Computed values

[vdW-DF2] octafluorocyclobutane adsorbed on TiN(111), with a full layer of O in the places of the next N, and H on one O in three, coverage 1.08 per nm², intact (remark: not checked against measurements; an idealized termination): ΔE_ads (negative means binding) = -0.42 eV
[rev-vdW-DF2//r2SCAN+rVV10] SiMe2(NMe2)2 adsorbed on bare β-Ga2O3(010), adsorbed without dissociation, 0.73/nm² (remark: not checked against measurements; the surface is metastable, as it has a lower form; at best metastable, as a reacted form is lower in r2SCAN+rVV10): ΔE_ads (negative means binding) = -2.29 eV
[r2SCAN+rVV10] ZrCp(NMe2)3 adsorbed on α-cristobalite SiO2(101) with 4.9 single silanols per nm², adsorbed without dissociation, 0.61/nm² (remark: this method missed its lab check; at best metastable, as a reacted form is lower in r2SCAN+rVV10): ΔE_ads (negative means binding) = -1.15 eV
[rev-vdW-DF2//r2SCAN+rVV10] ZrCl4 adsorbed on fluorinated monoclinic HfO2(-111), with 18.3 F per nm², coverage 0.76 per nm², intact (remark: not checked against measurements; partly dissociated, with a bond stretched by over 18%; the surface is metastable, as it has a lower form): ΔE_ads (negative means binding) = -0.53 eV
[r2SCAN+rVV10] benzene adsorbed on amorphous Al2O3 with 7.2 OH per nm², adsorbed without dissociation, 0.90/nm² (remark: not checked against measurements; one small patch, and a learned potential made the glass; the surface is metastable, as it has a lower form): ΔE_ads (negative means binding) = -0.68 eV
[optB88-vdW//rev-vdW-DF2] MoCl4(ads) on Zn-precovered Mo(110) with an Zn areal density of 14.3 × 10^14 cm⁻², cell cross-section 1.12 nm^2 (remark: the same calculation in rev-vdW-DF2 missed its lab check on clean surfaces): binding energy to the surface (negative if bound) = -2.24 eV
[vdW-DF2] SiMe3(NEt2) adsorbed on bare RuO2(110), adsorbed without dissociation, 0.85/nm² (remark: the same calculation in r2SCAN+rVV10 missed its lab check; at best metastable, as a reacted form is lower in r2SCAN+rVV10): ΔE_ads (negative means binding) = -1.22 eV
[RPBE//rev-vdW-DF2] O2 adsorbed on Si-terminated ZrSi2(021) (axes c < a < b) (remark: the same calculation in rev-vdW-DF2 missed its lab check; some starts fell apart, so it may be short-lived): binding energy to the surface (negative if bound) = -2.22 eV, formation energy w.r.t. H2O(g) + H2(g) = 2.50 eV
[RPBE//rev-vdW-DF2] adsorbed cyclic C(CHCH3)CHCHCHCH on the NiAl(110) surface exposing both Al and Ni (remark: the same calculation in rev-vdW-DF2 missed its lab check): binding energy to the surface (negative if bound) = 0.28 eV, formation energy w.r.t. CH4(g) + H2(g) = 9.32 eV
[HSE06-D3//r2SCAN+rVV10] hexafluoroacetylacetone (enol) adsorbed on hydroxylated hexagonal La2O3(0001), with 10.0 OH per nm², adsorbed without dissociation, 0.83/nm² (remark: not checked against measurements; one of several forms of this termination; the surface is metastable, as it has a lower form; a bond of the surface opens): ΔE_ads (negative means binding) = -2.04 eV
[HSE06-D3//r2SCAN+rVV10] SiH(NMe2)3 adsorbed on bare anatase TiO2(101), adsorbed without dissociation, 0.86/nm² (remark: not checked against measurements; at best metastable, as a reacted form is lower in r2SCAN+rVV10): ΔE_ads (negative means binding) = -1.63 eV
[rev-vdW-DF2] RuCp2 adsorbed on Ru(10-15) (remark: this method missed its lab check; some starts fell apart, so it may be short-lived): binding energy to the surface (negative if bound) = -3.43 eV, formation energy relative to Ru(s), CH4(g) and H2(g) = 8.54 eV